PBE+D3(BJ) predicts that wurtzite zinc monoselenide(10-10) surface (10.3 Å slab) has an electron affinity χ of 3.78 eV. In experiments on ZnSe (F-43m), the electron affinity is 3.9 eV. HSE06@PBE predicts that scheelite-type silver(I) perrhenate(001) surface (11.3 Å slab) has an electron affinity χ of 4.70 eV. DFT-PBEsol gives Sb<sub>2</sub>SiZn(11-20) surface (R3m) (8.6 Å slab) an electron affinity χ of 4.45 eV. DFT-PBEsol gives GaInNSb(11-20) surface (P3m1) (3.9 Å slab) an electron affinity χ of 3.59 eV. DFT-PBEsol gives a (010) slab of arsenopyrite (iron arsenide sulfide) (5.6 Å slab) (remark: doubtful) an electron affinity χ of 4.74 eV. DFT-PBE gives F<sub>6</sub>GeKNa(110) surface (F-43m) (5.9 Å slab) an electron affinity χ of 2.78 eV. DFT-PBEsol predicts that dimagnesium silicide(110) surface (Fm-3m) (8.9 Å slab) has an electron affinity χ of 3.36 eV. HSE06@PBE predicts that AlAs<sub>3</sub>In<sub>2</sub>(100) surface (I-4m2) (4.2 Å slab) has an electron affinity χ of 3.33 eV. vdW-DF-C09 gives lanthanum yttriate(001) surface (C2/m) (5.7 Å slab) an electron affinity χ of 1.11 eV. PW91 predicts that calcium dichloride(111) surface (Fm-3m) (15.3 Å slab) has an electron affinity χ of 2.36 eV. DFT-r2SCAN predicts that ordered Cd<sub>0.5</sub>Hg<sub>0.5</sub>Te(11-20) surface (P3m1) (4.6 Å slab) has an electron affinity χ of 3.38 eV. DFT-r2SCAN predicts that stannic selenide(110) surface (I-42d) (17.8 Å slab) has an electron affinity χ of 4.82 eV. In experiments on SnSe2 (P-3m1), the electron affinity is 5.18 eV (n-type). DFT (LDA) predicts that Ag<sub>2</sub>BaSe<sub>4</sub>Ti(001) surface (I222) (12.6 Å slab) has an electron affinity χ of 4.60 eV. PBEsol+D3(BJ) gives the (101) surface of NaInTe2 (I4/mcm) (8.1 Å film) an electron affinity χ of 3.74 eV. rSCAN predicts that bismuth on the tellurium site in a sheet of gallium monotelluride (1-in-18 replacement) has an electron affinity χ of 5.16 eV. vdW-DF-cx predicts that the (110) surface of GeSiO4 (C2221) (15.0 Å film) has an electron affinity χ of 3.88 eV. TPSS predicts that ordered PbS<sub>0.5</sub>Se<sub>0.5</sub>(110) surface (P4/mmm) (12.0 Å slab) has an electron affinity χ of 3.30 eV. HSE06@PBE gives the (100) surface of K2HgO2 (I4/mmm) (5.8 Å film) an electron affinity χ of 2.41 eV. DFT-PBEsol gives ordered Mg<sub>0.5</sub>Cd<sub>0.5</sub>F<sub>2</sub>(100) surface (Cmmm) (3.5 Å slab) an electron affinity χ of 4.02 eV. DFT-PBE gives the (010) surface of AgAlSSe (Cc) (12.5 Å film) an electron affinity χ of 4.10 eV. DFT-r2SCAN predicts that O<sub>5</sub>TaV(010) surface (P2<sub>1</sub>/m) (9.3 Å slab) has an electron affinity χ of 5.16 eV. PBEsol+D3 gives ordered Mg<sub>0.5</sub>Zn<sub>0.5</sub>O(11-20) surface (P3m1) (8.2 Å slab) an electron affinity χ of 3.40 eV. WC predicts that aluminium arsenide(110) surface (10.0 Å slab) has an electron affinity χ of 4.56 eV. Measurements on AlAs (F-43m) find an electron affinity of 3.5 eV (300 K). PBE+D3(BJ) gives thortveitite-type magnesium diarsenate(110) surface (C2/m) (15.3 Å slab) an electron affinity χ of 4.49 eV. r²SCAN+D4 gives a two-dimensional crystal of ordered In<sub>0.5</sub>Ga<sub>0.5</sub>Se (Pmn2<sub>1</sub>) (1 layer thick) an electron affinity χ of 4.08 eV. DFT-PBEsol gives AlInS<sub>3</sub>(11-20) surface (R3c) (12.7 Å slab) an electron affinity χ of 4.96 eV. PBEsol+D3(BJ) gives tin(IV) oxide(100) surface (I4/m) (10.7 Å slab) an electron affinity χ of 6.36 eV. Experiment gives SnO2 (P42/mnm) an electron affinity of 4.8 eV. PBE+D3 gives a sheet of InSbSTe2 (R3m) (2 layers) (remark: doubtful) an electron affinity χ of 4.82 eV. PBEsol+D3(BJ) gives a two-dimensional crystal of Al<sub>2</sub>GaInSe<sub>3</sub>Te (remark: doubtful) an electron affinity χ of 3.95 eV. HSEsol gives AlAs<sub>3</sub>GaIn(11-20) surface (P3m1) (8.2 Å slab) an electron affinity χ of 3.89 eV. DFT-PBEsol predicts that Cd<sub>2</sub>Hg<sub>3</sub>SeTe<sub>4</sub>(100) surface (Imm2) (4.6 Å slab) has an electron affinity χ of 3.73 eV. DFT-r2SCAN predicts that a sheet of BN (Fmm2) (4 layers) has an electron affinity χ of 1.69 eV. Experimentally, BN (cubic, F-43m) has an electron affinity of -0.3 eV.